Computed values

| Crystal | Symmetry | System | Functional | Remark | Result |
|---|---|---|---|---|---|
| CdSn5Te5S | Cm | - | DFT (r2SCAN) | - | ΔH_f -0.30 eV/atom |
| K2HTiF7 | P2_1/m | - | DD-r²SCANH | - | theoretical width of the largest electronic gap close to E_F 11.47 eV; theoretical highest occupied to lowest unoccupied eigenvalue gap 11.47 eV |
| Si4CGe3 | I-42m | (100) surface, 7.9 Å film | DFT (PBEsol) | - | vacuum work function 4.79 eV |
| ordered W0.5Mo0.5S1.5Te0.5 | Cm | two-dimensional (2D) nanosheet, 1 layer | HSE06@PBE | - | theoretical energy gap 1.88 eV |
| ordered LaSe0.75S0.25 | Pm-3m | - | DFT (PBEsol) | - | average volume per atom 26.6 Å^3/atom |
| PbGe2Br6 | C2/m | sheet, 2 layers | hybrid DFT (HSE06) | - | IP 7.12 eV |
| GaBNP | Pmc2_1 | - | PBE0-1/3+SOC | - | theoretical width of the largest electronic gap close to E_F 2.588 eV; theoretical highest occupied to lowest unoccupied eigenvalue gap 2.588 eV |
| LaNi2SbC | Cmcm | - | DFT (r2SCAN) | - | ΔH_f -0.40 eV/atom |
| ordered InSe0.5S0.5 | - | neutral vacancy on the indium sublattice (VIn) (next to 1 In, 2 S and 1 Se) in a sheet, 32-atom cell | r²SCAN+D3(BJ)-ATM | - | net spin magnetisation per cell 0.998 μB; highest spin magnetic moment among all atomic sites 0.134 μB |
| AcFI2 | - | two-dimensional (2D) nanosheet | hybrid DFT (HSE06) | - | electron affinity (EA) 2.94 eV |
| BiTeO4 | P1 | - | hybrid DFT (HSE06) | - | theoretical width of the largest electronic gap close to E_F 3.951 eV; theoretical highest occupied to lowest unoccupied eigenvalue gap 3.951 eV |
| La2ScGe2 | P4/mbm | (100)-oriented surface, 11.2 Å film | PET-OMat-S (machine-learned potential) | - | surface energy 1.08 J m-2 |
| CsVSe2 | C2/c | (001) surface, 10.6 Å film | DFT (PBEsol) | - | IP 3.90 eV |
| Pd15AuIn4 | P4/mmm | neutral vacancy on the palladium sublattice (VPd) (site 5 of 6), 40-atom cell | r²SCAN-L | - | density of states within about 0.4 eV of the Fermi energy 0.779 states/eV per atom |
| Bi3GaO6 | P2_1/c | fluorine incorporated on the oxygen sublattice (FO) (site 2 of 3), 1 in 24 | DFT (LDA) | doubtful: it includes the strain energy of another functional's geometry | energy of substitution -0.67 eV |
| MgGaAlS3Se | Cm | - | MVS | - | median energy of optical transitions 7.442 eV |